gaseous RuH2F2, name: difluorodihydridoruthenium; G0W0@ωB97X-D3(BJ)//ωB97X-D3(BJ) (remark: not checked against measurements); negative of the energy of occupied level 7 relative to vacuum, counted from the highest, degenerate levels grouped: 14.5 eV; negative of the energy of occupied level 8 relative to vacuum, counted from the highest, degenerate levels grouped: 14.6 eV; negative of the energy of occupied level 9 relative to vacuum, counted from the highest, degenerate levels grouped: 15.0 eV; negative of the energy of occupied level 10 relative to vacuum, counted from the highest, degenerate levels grouped: 15.0 eV; negative of the energy of occupied level 11 relative to vacuum, counted from the highest, degenerate levels grouped: 16.2 eV; negative of the energy of occupied level 12 relative to vacuum, counted from the highest, degenerate levels grouped: 16.7 eV